Task: estimate the HSEsol result for Ir4PdAuZn6 (I4/mmm) (+2% uniaxial strain along [001], other dimensions held).
Answer: density of states N(E) averaged over approximately EF ± 0.4 eV 0.281 states/eV per atom, E_strain 4.602 meV atom⁻¹ and axial stress under uniaxial loading (tensile positive) 5.236 GPa

Q: What does TM give for tetragonal Sc₂S (P4/nmm)?
A: The volume is 20.3 Å³ per atom.

Task: estimate the sX-LDA result for monoclinic ordered PbS₀.₂₅Te₀.₇₅ (C2/m).
Answer: calculated VBM–CBM gap 0.86 eV

Task: estimate the GFN1-xTB (tight binding) result for NiAs-type AlP (P6₃/mmc) (at 8 GPa).
Answer: wavenumber of the lowest-lying optical phonon at the Brillouin zone centre (negative if imaginary) 189.0 cm-1